DFT results

- α-cristobalite SiO2(101) with 4.9 OCH3 per nm², reaction OMe* + BuSH → SBu* + MeOH (BuSH = butanethiol), 1.63 nm² cell, gas at 10 Pa: transition-state theory on r2SCAN+rVV10 (remark: not checked against measurements) Arrhenius activation energy of desorption of the gaseous product (250 °C) 0.32 eV, log10 of the prefactor of desorption of the gaseous product in s⁻¹ (250 °C) 15.6, log10 of the rate constant of desorption of the gaseous product in s⁻¹ (250 °C) 12.6
- a-Si3N4 with 4.3 NH2/nm² and 4.3 NH/nm², reaction C2F3O2* + H2O → CF3COOH + OH* at a full inhibitor layer of CF3COOH (bound by CF3COOH + NH2* → C2O2F3* + NH3; 3.4 per nm²), 1.16 nm² cell, gas at 10 Pa: transition-state theory on r2SCAN+rVV10 (remark: this method missed its lab check on layers' densities and losses; its edge-sharing tetrahedra may be unusually reactive; one patch of a glass that a learned potential made; the slab has a lower form) Arrhenius activation energy of desorption of the gaseous product (250 °C) 0.72 eV, log10 of the prefactor of desorption of the gaseous product in s⁻¹ (250 °C) 16.9, log10 of the rate constant of desorption of the gaseous product in s⁻¹ (250 °C) 9.9
- a-HfO2 slab with 6.7 surface OH per nm², reaction O-H* + HfI4 → O-HfI3* + HI, 1.19 nm² cell, gas at 10 Pa: transition-state theory on ωB97M-V//r2SCAN+rVV10 (remark: not checked against measurements; one patch of a glass that a learned potential made; with estimated vibrations) Arrhenius activation energy of desorption of the gaseous product (250 °C) 0.59 eV, log10 of the rate constant of desorption of the gaseous product in s⁻¹ (250 °C) 9.8